At the HSE06 level, the Al_Zr–Cl_O pair in m-ZrO2 (charge -1, spin 1/2, on the O site with 3 Zr at a mean 2.09 Å, about C1 symmetry, nucleus: Zr with 7 O at 2.07 to 2.27 Å, 3.19 Å from the atom with the most spin) shows a local spin population from Voronoi analysis of 0.176 electrons, a Ns↑ − Ns↓ in the atom's PAW sphere of 0.013 electrons, a net p-electron spin within the atom's projector augmented-wave sphere of 0.001 electrons, a Nd↑ − Nd↓ in the atom's PAW sphere of 0.122 electrons and a f-electron spin density integrated over the atomic PAW sphere of 0.001 electrons. At the optB88-vdW on rev-vdW-DF2 geometries level, an ordered monolayer of the phosphonic acid C6H7O3P (R-PO(OH)2 → RPO3H* + ½ H2, R = phenyl) on clean niobium (110) surface (4.34 molecules/nm², 2 per cell) (remark: not checked against measurements; noisy by about 0.05 eV) shows a work function Φ of the uncoated substrate of 4.70 eV. According to RPBE//rev-vdW-DF2, adsorbed Mo(NH3)P on β-phase Mo2N(001) with a mixed Mo–N termination (remark: the same calculation in rev-vdW-DF2 missed its lab check) has an E_form using solid Mo and NH3, PH3 and H2 gases as references of -1.07 eV. At the rev-vdW-DF2 level, the band of the C-H stretch of CH2 bonded to C and two Ru (the higher in wavenumber of 2 such; one mode per cell) at the reacting site after the step ZnEt2 → ZnEt* + Et* on (2×2)-O/Ru(0001), 0.25 ML in hcp hollow sites (cell covering 1.0 square nanometres) (remark: the product may have lower forms) shows an average length of the stretching bonds of 1.105 Å. According to r²SCAN+rVV10, the etch step Br2(g) → Br (on 1 N and 1 Si) + Br (on 1 Si) (Br2 breaking its Br-Br bond) on bare β-Si3N4(0001) (1.50 nm² cell) (remark: the surface is metastable, as it has a lower form; so low a frequency is only rough) has a lower bound on the magnitude of the TS imaginary frequency of 51 cm^-1. At the r²SCAN+rVV10//rev-vdW-DF2 level, Cl elimination from adsorbed IrCl3 to adsorbed IrCl2 on Si-terminated IrSi(011) (lattice axes b < a < c) carrying 12.7 H/nm² (1.57 nm² of surface per periodic cell) (remark: the same calculation in rev-vdW-DF2 missed its lab check on clean surfaces' barriers; the barrier may be too high, as the path starts above the reactants' lowest state; no saddle, and the path may rise further) shows an E_max(proposed path) − E(gas-phase reactant) of -3.29 eV. At the r²SCAN+rVV10 level, the reaction Si-C + HBr → Si-Br + H-C of one molecule with one Si-C bond in hydrogenated amorphous silicon carbide (a-SiC:H, 42 at.% H, Si40C44H60 cell) (at the TS of a representative 1.88 Å Si–C bond, attacked Si with 4 C neighbours, leaving C with 2 H and 2 Si at 107°, 108°, 111° to the bond) (remark: the glass is a bond-switching model; a higher saddle may lie on the way) shows an imaginary vibrational frequency with the remaining glass atoms frozen of 139 cm^-1, a Si–C distance for the scissile bond (attacked to departing atom) of 2.99 Å, a Si···Br separation of the attacked centre and the guest molecule's Br of 2.60 Å, a distance between the Br of the molecule and the transferred H of 2.35 Å and a leaving C–transferred H separation of 1.09 Å. According to PBEsol ΔSCF on HSE06 geometries, an O atom (bonded to 1 Al at 1.90 Å and 2 Ge at 1.90 to 1.91 Å; 4.2 Å from the defect's centre; 0.6 Å into the amorphous Al2O3 from the interface) at a Ge dangling bond (backed by three Ge) with N in place of the Ge (charge 0; 1.2 Å into the Ge from the interface) in a stack of Al2O3 on (001)-oriented Ge (remark: atoms' shifts narrowly missed their lab check; one small model of the interface) has an O 1s BE shift vs. the same atom without the defect of -0.04 eV, an O 1s initial-state shift referenced to the same atom without the defect of -0.05 eV and a final-state component of the O 1s CLS vs. the same atom in the defect-free cell of 0.01 eV. At the HSE06 level, Ti on Hf's site next to interstitial O in monoclinic HfO2 (space group P21/c) (charge -1, spin 1/2, about C1 symmetry, nucleus: Hf with 8 O at 2.05 to 2.33 Å, 2.12 Å from the atom with the most spin) (remark: this charge is never the stable one; the isotropic part lacks core polarization) shows a hafnium-177 hyperfine interaction tensor eigenvalue closest to zero of -25.5 MHz, a principal component of A(¹⁷⁷Hf) with the second-largest magnitude of -26.0 MHz and a largest-magnitude principal value of the ¹⁷⁷Hf hyperfine tensor of -27.6 MHz. According to r²SCAN on r²SCAN+rVV10 geometries, a surface Ga atom (bonded to 3 N, and to N of the adsorbate; 0.1 Å below the adsorbate-free surface's top heavy atom; one of 2 alike) beside intact adsorbed N2H4 on bare GaN (10-10) substrate (surface coverage 1.01 nm⁻²) has a Bader effective charge of gallium in the ground state of 1.58 e and a Bader charge of Ga with the core hole (hole charge included) of 1.88 e. At the HSE06 level, the Zr_In–F_i pair in bixbyite In2O3 (defect charge +1, S = 1/2, In position (6 × O, d_avg = 2.19 Å), ~C1 point symmetry) (remark: a lower, rearranged state exists) shows a total net spin on fluorine atoms of 0.07 electrons, a total net spin on indium atoms of -0.01 electrons, a total net spin on oxygen atoms of 0.96 electrons and a total net spin on zirconium atoms of -0.01 electrons. At the binary-encounter-Bethe (BEB) theory on Hartree-Fock orbitals with an ωB97M-V threshold level, gaseous RuMe4 (name: tetramethylruthenium) (remark: not checked against measurements) shows a total EI cross section (8 eV) of 0.130 Å², a total EI cross section (10 eV) of 0.770 Å², a total EI cross section (12 eV) of 1.57 Å², a total EI cross section (15 eV) of 3.41 Å², a total EI cross section (20 eV) of 7.70 Å² and a total EI cross section (30 eV) of 13.5 Å². According to r2SCAN, an O atom (bonded to 2 Ga and 1 Zn at 1.85 to 1.99 Å) in amorphous In-Ga-Zn oxide (In:Ga:Zn = 1:4:1) (defect-free, quenched sample 3) (remark: such values missed their lab check; a learned potential made the glass) has a ¹⁷O C_Q of 5.65 MHz and an electric-field-gradient (EFG) asymmetry η of 0.45. According to RPBE ΔSCF on r²SCAN+rVV10 geometries, a surface Pd atom (bonded to 9 Pd, and to 2 C of the adsorbate; 0.4 Å above the adsorbate-free surface's top heavy atom) beside reacted Mo(CO)6 (split into C5MoO5 (on Pd) and CO (on Pd)) on bare Pd(111) surface (surface coverage 0.95 nm⁻²) (remark: its lab check passed, but had no case like this; other products may be lower) has a Pd 3d5/2 BE (vs. EF, one-point calibration to experiment) of 335.60 eV and a palladium 3d5/2 core-electron binding energy shift (ΔCEBE) from the same level in the substrate of 0.51 eV. According to r²SCAN+rVV10, Si2H6 on a Si0.5Ge0.5(100) slab with Si-bound OH and Ge-bound H on each dimer, on alternating sides of the row (coverage 0.82 per nm², reacted: split into SiH3 (on Si) and SiOH4 (with OH from the surface, unbound), 1 Si-Si bond opened) (remark: not checked against measurements; one random arrangement of the alloy; other products may be lower) has a reactive adsorption energy from the gas (negative if exothermic) of -0.84 eV. At the r²SCAN on HSE06 geometries level, the B_Al–N_i pair in w-AlN (charge +1, spin 1, about Cs symmetry, nucleus: B with 4 N at 1.61 to 1.63 Å, part of the defect, 1.62 Å from the atom with the most spin) (remark: the ground state is unsure) shows a ¹¹B quadrupolar coupling constant CQ of 1.15 MHz and a local spin population from Voronoi analysis of 0.051 electrons. According to HSE06 on r²SCAN geometries, an In atom (bonded to 6 O at 2.07 to 2.34 Å) in amorphous In-Ga-Zn oxide (In:Ga:Zn = 3:1:1) (defect-free, quenched sample 6) (remark: such values missed their lab check, which had only other elements; a learned potential made the glass) has a quadrupole coupling constant C_Q of ¹¹⁵In of -247 MHz. At the transition-state theory on HSE06-D3(BJ)//r²SCAN+rVV10 with a ωB97M-V cluster correction level, the reaction O-AlMe(OiPr)* + N2H4 → O-Al(OiPr)(NHNH2)* + CH4 (co-reactant's ligand exchange; following O-H* + AlMe2(OiPr) → O-AlMe(OiPr)* + CH4; the grafted Al is bonded to one O and one OH of the surface) on SiO2(101) (α-cristobalite, 4.9 single silanols/nm²) (calculated in a cell of 1.63 square nanometers) (remark: r2SCAN+rVV10 missed its lab check on barriers) shows a log_10 r for barrier crossing from the gas phase (r in s⁻¹ per unoccupied site, p = 1 Torr, T = 100 °C) of -8.3, a log_10 r for barrier crossing from the gas phase (r in s⁻¹ per unoccupied site, p = 1 Torr, T = 200 °C) of -6.3, a log_10 r for barrier crossing from the gas phase (r in s⁻¹ per unoccupied site, p = 1 Torr, T = 300 °C) of -4.9, a log_10 r for barrier crossing from the gas phase (r in s⁻¹ per unoccupied site, p = 1 Torr, T = 400 °C) of -4.0, a base-10 logarithm of the forward reaction rate constant (s⁻¹) from the adsorbed complex at 100 °C of -8.0 and a base-10 logarithm of the forward reaction rate constant (s⁻¹) from the adsorbed complex at 200 °C of -3.7. According to harmonic transition-state theory on RPBE//rev-vdW-DF2, H2O* → OH* + H* on acac-precovered Mo(110) (2.3 acac/nm²) (1.75 nm² cell, acac: acetylacetonate) (remark: the layer has a lower arrangement that the search missed; the barrier may be too high, as the path starts above the reactants' lowest state) has a log10 of the forward rate constant in s⁻¹ at 200 °C of 5.3, a log10 of the forward rate constant in s⁻¹ at 300 °C of 6.7 and a log10 of the forward rate constant in s⁻¹ at 400 °C of 7.7. According to harmonic transition-state theory on r²SCAN+rVV10//rev-vdW-DF2, the reaction Al(hfac)(CH3)2* → Al(hfac)(CH3)* + CH3* on Al/Cu-terminated η2-CuAl(001) (axes b < c < a) (hfac: hexafluoroacetylacetonate) (remark: the same calculation in rev-vdW-DF2 missed its lab check on barriers) has a log10 of the forward rate constant in s⁻¹ at 200 °C of 6.7, a log10 of the forward rate constant in s⁻¹ at 300 °C of 7.8, a log10 of the forward rate constant in s⁻¹ at 400 °C of 8.5, a log10 of the reverse rate coefficient in s⁻¹ per surface site at 300 °C, for unit coverages of the reacting species of 2.1 and a log10 of the reaction probability per gas-surface collision at 300 °C of 0.0. According to PBEsol, O at the Σ19 (116) symmetric tilt grain boundary about [1-10] in bcc W (solute concentration at the boundary of 1 atom/0.62 nm²) (remark: only its sign in r2SCAN was checked against measurements) has a Rice-Wang change in work of separation per solute atom, solute left in its as-cleaved position (negative if embrittling) of -1.46 eV. According to r2SCAN, the Cl_S–Nb_Mo pair in 2H-MoS2 (space group P63/mmc, no. 194) (2H, expt. lattice, 0 charge state) has a mean QTAIM charge q(S) of 2 atoms 4.1 Å from the centre of the defect of -0.62 e and a mean QTAIM charge q(Mo) of 2 atoms 4.1 Å from the centre of the defect of 1.23 e. At the RPBE level, a single platinum adatom on tantalum (110) subjected to 1.5% in-plane biaxial compression (remark: not checked against measurements) shows an activation energy for adatom hopping along the easiest direction of 0.598 eV. At the HSE06 level, V_N with F added near the fully strained Al0.25Ga0.75N/GaN(0001) interface (1.6 Å into the Al0.25Ga0.75N from interface 2, the N face, (000-1), of GaN against Al0.25Ga0.75N) (remark: one site in one model; not checked against measurements) shows an energy gain on capture of a free F atom (positive if bound) without change of the charge state +2 of 6.60 eV, an energy gain on capture of a free F atom (positive if bound) without change of the charge state +1 of 4.23 eV, an energy gain on capture of a free F atom (positive if bound) without change of the charge state 0 of 5.02 eV, an energy released on binding a free F atom when EF lies at the top of the GaN valence band of 6.10 eV, an E_bind(F) (isolated-atom reference, exothermic positive, EF at midgap of GaN) of 5.38 eV and a F removal energy referenced to the free atom at EF = Ev + Eg of GaN (positive if bound) of 5.02 eV.